DFT results

Crystal, Theory, Remark, Result
melt-quenched amorphous (TiO2)0.919(Bi2O3)0.081, r2SCAN+rVV10, a learned potential made the glass, density 4.857 g/cm³; Young's modulus 110 GPa; mean coordination of the cations 5.75; mean bond length 2.013 Å; formation energy -3.06 eV/atom
melt-quenched amorphous (ZnO)0.485(GeO2)0.247(SnO2)0.237(In2O3)0.031, r2SCAN+rVV10, a learned potential made the glass, density 5.703 g/cm³; Young's modulus 96.1 GPa; mean coordination of the cations 4.80; mean bond length 1.981 Å; formation energy -1.69 eV/atom
melt-quenched amorphous (SiO2)0.953(Al2O3)0.047, a learned potential, -, density 2.207 g/cm³; number density 66.26 atoms/nm³; mean coordination of the cations 3.999
melt-quenched amorphous (ZrO2)0.556(HfO2)0.333(La2O3)0.111, r2SCAN+rVV10, a learned potential made the glass, density 6.841 g/cm³; Young's modulus 115 GPa; mean coordination of the cations 6.54; mean bond length 2.204 Å; formation energy -3.71 eV/atom
melt-quenched amorphous Si19Sb8Te8.8S64.2 (at.%), a learned potential, -, density 2.570 g/cm³; number density 33.04 atoms/nm³
amorphous B51Si49 oxide, r2SCAN+rVV10, a learned potential made the glass, density 2.064 g/cm³; Young's modulus 38.6 GPa; mean coordination of the cations 3.48; mean bond length 1.509 Å; formation energy -2.75 eV/atom
melt-quenched amorphous La0.74Zr0.26O1.289N0.227, r2SCAN+rVV10, a learned potential made the glass, density 5.974 g/cm³; Young's modulus 84.6 GPa; mean coordination of the cations 6.11; mean bond length 2.388 Å; formation energy -3.32 eV/atom
melt-quenched amorphous (Ta2O5)0.333(TiO2)0.467(PbO)0.2, r2SCAN+rVV10, a learned potential made the glass, density 6.748 g/cm³; Young's modulus 79.6 GPa; mean coordination of the cations 5.77; mean bond length 2.071 Å; formation energy -2.96 eV/atom